[HSE06] orthorhombic magnesium cadmium zinc sulfide (MgCdZn₂S₄) (Amm2): calculated Eg = 3.08 eV
[PET-OMat-S (machine-learned potential)] AgYTe2 (R3m): elastic stiffness coefficient c44 = 1.43 GPa, Hill-averaged Poisson ratio = 0.335, isotropic aggregate VP = 1.891 km/s, polycrystalline transverse sound velocity = 0.941 km/s, θD from elastic constants = 93.03 K
[revTPSS] SrMgGa3 (I-4m2): enthalpy of formation = -0.42 eV atom⁻¹
[r²SCAN] rhombohedral mercury indium selenide (HgIn₂Se₂) (R3̄m): hole eff. mass (directional harmonic avg.) = 0.281 m_e
[r²SCAN] LiSrTlCl6 (P312): hole eff. mass (directional harmonic avg.) = 1.497 m_e
[r²SCAN] stannite-type Cu₂HgSiTe₄, -0.8% uniaxial strain along [100]: calculated Eg = 0.29 eV
[HSE06] PbTi4O9 (C2), on the lattice of PbGe4O9: lowest q = 0 optical phonon frequency ν_opt (minus sign if imaginary) = 23.60 1/cm
[GGA-PBEsol] rhombohedral intermetallic MgSn₂ (R32): enthalpy of formation = -0.08 eV atom⁻¹
[GGA-PBEsol] CsZnInF6 (P312): volume per atom = 19.1 A^3/atom
[PET-OMAD-S (machine-learned potential)] tetragonal cadmium mercury sulfide (CdHgS₂) (I4̄2d): elastic stiffness coefficient c44 = 23.84 GPa, Hill-averaged Poisson ratio = 0.379, isotropic aggregate VP = 3.579 km/s, polycrystalline transverse sound velocity = 1.580 km/s, θD from elastic constants = 181.6 K
[r²SCAN] Ba3SrTa2O9 (P-3m1): lowest q = 0 optical phonon frequency ν_opt (minus sign if imaginary) = -89.28 1/cm, mean electronic dielectric constant ε∞ = 4.096, direction-averaged n(0) = 2.024, birefringence (ne − no) = -0.055
[HSE06] Sc2Ag3 (I4/mmm), at 2.5 GPa: density of electronic states g(E) within roughly 0.2 eV on either side of the Fermi level = 0.469 states/eV per atom
[HSE06] monoclinic calcium tin lead telluride (Ca₃Sn₂PbTe₆) (C2/m): enthalpy of formation = -1.09 eV atom⁻¹
[DSH] rhombohedral Co₄P₄SeS₃ (R3), +2.4% biaxial strain in the (10-10) plane: calculated minimum vertical band gap = 2.341 eV
[HSE06] cubic Li₃As (lithium arsenide) (Fm3̄m): calculated Eg = 1.81 eV
[HSE06] orthorhombic intermetallic NiGa (Cmcm), on the lattice of NbGa (remark: without LO-TO splitting): top zone-centre optical mode = 159 1/cm